First-principles data

CH3OSCl in P2_1/c; r²SCAN+rVV10 shifted to the HSE06 gap; RI (λ = 589 nm, ⊥ ab plane): 1.71; refractive index at 589 nm for light polarized along b: 1.75; refractive index along the a axis at 589 nm: 2.06
MgCdTe2 in Pm; r²SCAN+rVV10; ratio of bulk to shear moduli (K/G): 2.41; longitudinal sound velocity vL: 2.77 km/s; transverse elastic wave velocity vt: 1.43 km/s; mean sound velocity vm: 1.61 km/s; Debye characteristic temperature: 147 K; κ_min: 0.30 W m-1 K-1
KBeF3 (potassium trifluoroberyllate) in P2_12_12_1; r²SCAN; formation enthalpy: -3.38 eV/atom
ScMgHf in P4/nmm; r²SCAN; dip position in the reflection spectrum: 430 nm; reflectance at the dip: 46 %